Crystal & Case & Method & Remark & Ga Bader charge [e] & Combined Bader charge of the ligands [e] & Δz(Ga), outward positive [Å] & Shortest gallium–surface bond length [Å] & CN of Ga to the surface (remaining bonds, excluding ligands) \\
\hline
GaN(0001) with three F for every four top Ga atoms & top Ga atom (originally bonded to 3 N and 3 F) carrying 3 OCH3 (the surface has 3 F fewer), in-plane supercell area: 1.40 nm2 & r2SCAN+rVV10 & a state may be metastable; the polar slab has an unscreened field & 1.82 & -1.87 & 0.01 & 1.98 & 3 \\